DFT results

Formula; Symmetry; System; Method; Volume [Å³ per atom]
Cd2ZnTe2Se; Cmc2_1, #36; -; HSE06+D3; 29
MgMnF5; P-1; -; r2SCAN+rVV10; 12
Ge3Te2Se; P3m1, #156; -; r2SCAN+rVV10; 26
Ba2GeN; Pnma; -; DFT (r2SCAN); 28
ThSbTe; P4/nmm; -; r2SCAN+rVV10; 30
CaSbO3; P2_1/c, #14; -; DFT (r2SCAN); 13
Ag2MoBr6; R-3, #148; -; r2SCAN+rVV10; 27
La3AlC3; Pmma; -; r2SCAN+rVV10; 22
ordered Ba1.75Ca0.25NbVO6; Cm, #8; -; r2SCAN+U; 13
Dy3Ag3As4; I-43d, #220; -; DFT (r2SCAN); 21
MgGaAlO4; Imma, #74; -; DFT (r2SCAN); 10
CuAlSnSe4; I-4; -; DFT (r2SCAN); 25
LaTa2O6; C2/m; -; DFT (r2SCAN); 14
IrPSe; P2_13, #198; -; DFT (r2SCAN); 17
Cu3Ag7; C2/m, #12; spin-restricted; DFT (r2SCAN); 16
TlAg3Ga20S32; C2, #5; spin-restricted; hybrid DFT (HSE06); 23